* single Br atom on free-standing monolayer 1H-MoS2 with two S vacancies, one per face, as close together as possible, TS geometry for crossing the membrane: r²SCAN+rVV10 (remark: bonds of the sheet break open; new bonds form within the sheet) harmonic wavenumber of the guest with the sheet held still (highest mode) 262 cm-1, harmonic wavenumber of the guest with the sheet held still (2nd highest mode) 249 cm-1